First-principles data

| Crystal | Symmetry | Theory | Remark | Crystal density [g/cc] | Mean nearest-neighbour distance [Å] | a-axis length [Å] | Length of lattice vector b [Å] | c [Å] | Cell angle beta (conventional cell) [deg] |
|---|---|---|---|---|---|---|---|---|---|
| AuMnO2 | C2/m, monoclinic | r²SCAN | not the ground state | 9.358 | 1.969 | 5.630 | 2.923 | 6.285 | 103.1 |